Calculated properties

GaBrCl2 in P1 was studied in HSE06+D3, where its calculated smallest valence-to-conduction band gap at the same k-point equals 4.511 eV.

Within HSE06, Ge3SSeTe in Cm is found to have a volume of 24.1 Å3/atom.

Within r2SCAN+D3(BJ), ordered GaP0.2As0.8 in I-4m2 is found to have a volume of 21.9 Å3/atom.

Na2CdSnSeS3 in P1 was studied in PBEsol, where its directionally averaged hole effective mass (harmonic mean) equals 0.607 m0, its Hill shear modulus equals 7.43 GPa, its VRH Young's modulus equals 20.39 GPa, its maximum zone-centre phonon frequency ω_max of the modelled cell equals 338.8 cm⁻¹, its enthalpy of mixing ΔH_mix from the I-4 end members Na2CdSnS4 and Na2CdSnSe4 equals 0.708 meV/atom and its ν (Hill average) equals 0.371.

HgTl2PbBr4 in C2/m was studied in r2SCAN, where its unit-cell parameter a equals 13.86 Å, its b equals 4.530 Å, its unit-cell parameter c equals 9.458 Å, its calculated density equals 6.829 g/cm^3, its avg. NN distance rNN equals 3.131 Å and its lattice angle β of the conventional cell equals 111.5 °.

Within vdW-DF-cx, HfSn2Te6 in P-3m1 is found to have a mean density of states in a window of roughly ±0.2 eV centred on EF of 0.360 states/eV per atom.

Within PBEsol, Ba2IrZnO6 in Fm-3m (at 3 GPa) (remark: not the ground state) is found to have a volume of 12.7 Å3/atom.

Within HSE06+D3(BJ), ScSb3STe5 in Pm is found to have a calculated energy band gap of 0.44 eV.

Within r2SCAN, K2RuClBr5 in I4mm (remark: doubtful: it relaxed to a cell whose proportions differ from the given one's by over 8%) is found to have a volume of 30.3 Å3/atom.

Ag2GaAlSe4 in I-42m was studied in HSE06, where its calculated smallest valence-to-conduction band gap at the same k-point equals 1.314 eV and its directionally averaged hole effective mass (harmonic mean) equals 0.340 m0.

Within r2SCAN+D3(BJ), RbBrF2 in R-3m (-2.25% biaxial strain in the (0001) plane) is found to have a min. optical phonon freq. at Γ (imag. as negative) of 74.54 cm⁻¹, an average electronic part of the relative permittivity of 2.147, a n∞ (orientational average) of 1.465 and an extraordinary minus ordinary refractive index of 0.207.

Within HSE06, LaSc2Ga3 in P4/mmm (-1.6% biaxial strain in the (001) plane) is found to have a calculated energy band gap of 0.00 eV.

Within PET-MAD-S 1.6 (machine-learned potential), Al2SnS in I-42d is found to have a volume of 24.6 Å3/atom.

Cu4SnBi in F-43m was studied in r2SCAN, where its E_f equals 0.19 eV/atom.

Within HSE06, TaV3Pt4 in I4/mmm is found to have a calculated energy band gap of 0.00 eV.

Zr3Ta2Al in Cmmm was studied in PET-MAD-S 1.6 (machine-learned potential), where its volume equals 20.0 Å3/atom.

CsIBr2 (cesium dibromoiodide) in P63/mmc was studied in BEEF-vdW (remark: doubtful: it relaxed to a cell whose proportions differ from the given one's by over 8%), where its c44 equals -0.89 GPa.

Within MACE-MPA-0 (machine-learned potential), MnGaSn in I4mm (remark: not the ground state; doubtful: it relaxed to a cell whose proportions differ from the given one's by over 8%) is found to have a c44 of 19.18 GPa and a ν (Hill average) of 0.372.

Within HSEsol, NaAgGa2Te4 in I-4 is found to have a calculated smallest valence-to-conduction band gap at the same k-point of 1.627 eV.

TaTiN2 in P-62m was studied in PET-OMAD-S (machine-learned potential), where its min. optical phonon freq. at Γ (imag. as negative) equals 154.6 cm⁻¹.

Y2S in P63mc was studied in r2SCAN, where its E_f equals -1.52 eV/atom.

MgZn2Hg3S5Se in Cm was studied in PET-OMAD-S (machine-learned potential), where its Hill shear modulus equals 19.05 GPa, its VRH Young's modulus equals 51.80 GPa, its maximum zone-centre phonon frequency ω_max of the modelled cell equals 350.3 cm⁻¹, its enthalpy of mixing ΔH_mix from the Cm end members MgZn5S5Se and MgHg5S5Se equals 6.892 meV/atom, its ν (Hill average) equals 0.360 and its isotropic aggregate VP equals 3.822 km/s.

Within HSEsol, MgMn2P2 in P-3m1 (remark: doubtful; without LO-TO splitting) is found to have a highest phonon wavenumber at q = 0 (without LO–TO splitting) of 285 cm⁻¹.

Cd4SnSSe4 in R3m was studied in r2SCAN (remark: without LO-TO splitting), where its highest phonon wavenumber at q = 0 (without LO–TO splitting) equals 221 cm⁻¹.